missing In atom near the Al₂O₃/InP(001) interface, In-terminated on the InP side, 3.5 Å from interface 1 toward the InP bulk, top cation-terminated (001) InP/Al₂O₃ boundary, bonds to 4 P by HSE06 (remark: one site in one model; one charge is only metastable; the defect moves or rebonds away from this site; this method missed its lab check; includes rebonding) -> vertical CTL from q = +1 to q = 0 with respect to the InP VBM 1.77 eV, reorganisation energy released in charge state 0 after vertical charge transition from +1 0.41 eV, vertical CTL from q = 0 to q = +1 with respect to the InP VBM 0.58 eV, reorganisation energy released in charge state +1 after vertical charge transition from 0 0.78 eV, configuration coordinate displacement ΔQ for the +1/0 transition 15.0 amu^½ Å